r²SCAN+rVV10 run on free-standing slab model of the (101) surface of polar orthorhombic Pmn2_1 HfO2 containing 6 cation layers, indexed on a 3.4 × 5.1 × 3.8 Å cell, 1×2 cell, with 1 × (O²⁻ added on the positive face and O²⁻ taken off on the negative face) per 52 Å² cell (remark: the same calculation in HSE06 missed its lab check; it may have no barrier to the lower form; only metastable; the k-mesh can miss a band edge) finished: ionization energy from the bulk VBM at the positive polar surface = 8.80 eV, ionisation potential from the bulk valence band maximum at the negatively polarised face = 8.24 eV
one-shot HSE06 on r²SCAN+rVV10 orbitals and geometries run on a free-standing (001) film of 6 cation layers cut from polar orthorhombic (Pca21) Hf0.5Zr0.5O2, polar axis c, Hf and Zr in alternate planes, 1×2 cell, with 1 × (OH⁻ added on the positive face and H⁺ added on the negative face) per 53 Å² cell (remark: this method missed its lab check; sensitive to the arrangement of H; the k-mesh can miss a band edge) finished: ionization energy from the bulk VBM at the positive polar surface = 8.82 eV, ionisation potential from the bulk valence band maximum at the negatively polarised face = 7.78 eV
r²SCAN+rVV10 run on substrate-free ZrO2 film with a thickness of 8 cation layers, cut parallel to the (101) plane of the polar Pca21 crystal, polar axis c, with 1 NH3 taken up on each face per 37 Å² cell (remark: the same calculation in HSE06 missed its lab check; it may have no barrier to the lower form; sensitive to the arrangement of H; only metastable; the k-mesh can miss a band edge) finished: ionization energy from the bulk VBM at the positive polar surface = 6.11 eV, ionisation potential from the bulk valence band maximum at the negatively polarised face = 7.38 eV